Computed values

HISS run on monoclinic RuCoNi (space group C2/m), (100) facet, 20.9 Å film (remark: doubtful) finished: E_vac − EF = 3.8 eV